Simulation summary

crystal, case, functional, remark, result
Ga vacancy near the interface of Al2O3 on GaN(0001), "4.2 Å inside GaN from its N-polar (000-1) interface with Al2O3 (interface 2), bonded to 4 N", hybrid DFT (HSE06), one site in one model, "net spin moment (charge state 0) 3 μB; shortest distance across the vacancy, N-N (charge state 0) 3.36 Å; largest Hirshfeld spin of one atom, on N (charge state 0) 0.72 μB"
low-density amorphous InGaZnO4 (5.53 g/cm³), "Ga atom (bonded to 4 O at 1.82 to 1.87 Å), pristine structure from quench run 5", r²SCAN with semicore states, such values missed their lab check; a learned potential made the glass, quadrupole coupling C_Q of ⁷¹Ga 19.8 MHz